Computed values

Calculations on Zn9Cu2Sc (No. 141) with r2SCAN yield a C_abs/V of a small sphere in water (400–700 nm) of 10 μm²/μm³ and a C_abs/V of a small sphere in water (700–1350 nm) of 4.1 μm²/μm³. Calculations on InNb14Ti (No. 123) with r2SCAN yield a C_abs/V of a small sphere in water (400–700 nm) of 13 μm²/μm³ and a C_abs/V of a small sphere in water (700–1350 nm) of 3.3 μm²/μm³.